First-principles data

Compound & Space group & Method & Mean electron effective mass [electron masses] \\
\hline
Ge$_{3}$Si$_{3}$N$_{8}$ & R-3m, no. 166 & LAK & 0.34 \\